We ran r2SCAN on TlCuZn2O4 in I-42m and found that its volume is 13.3 Å³/atom.
When MgCd2ZnO4 in Imma is calculated with HSE06, the computed band gap is 1.92 eV.